Simulation summary

formula; symmetry; system; theory; result
Zr5Si3N; P6_3/mcm, #193; Mo_Zr center (8-fold site), 1 in 20; PBEsol; electronic density of states near the Fermi level (within about 0.4 eV) 0.398 states/eV per atom
AsS2; C2, #5; nanosheet, 3 layers; r2SCAN+D3(BJ)-ATM; cleavage energy 0.27 J m⁻²
WRh5; Amm2, #38; neutral V_Rh center (site 5 of 5), 36-atom cell; BEEF-vdW; electronic density of states near the Fermi level (within about 0.4 eV) 1.103 states/eV per atom
FePd3; R-3m, #166; (11-20) face, 8.2 Å film; PBEsol; "electronic density of states near the Fermi level (within about 0.2 eV) 1.105 states/eV per atom; spin polarization near E_F -29.58 %; highest spin moment of any atom 3.167 μB"